Simulation summary

[DFT-HSE06] tetragonal TiRu₂Ni₃Al₄(110) slab (space group #99), 6.3 Å film: electronic density of states near the Fermi level (within about 0.2 eV) = 0.325 states/eV per atom
[rev-vdW-DF2] orthorhombic NbTe₃ (space group #63), freestanding sheet, 2 layers: electronic density of states near the Fermi level (within about 0.2 eV) = 0.454 states/eV per atom